Calculated properties

Task: estimate the transition-state theory on r²SCAN+rVV10 with PBEsol's prefactor result for a single Bi atom adsorbed at the B step edge (triangular microfacet) of Pt(111) (remark: this method missed its lab check on barriers; the slab's magnetism may be an artefact).
Answer: jump rate per path parallel to the step at its foot, 25 °C 100 s⁻¹, jump rate per path parallel to the step at its foot, 100 °C 11000 s⁻¹, jump rate per path parallel to the step at its foot, 250 °C 2.1e+06 s⁻¹ and jump rate per path parallel to the step at its foot, 400 °C 3.9e+07 s⁻¹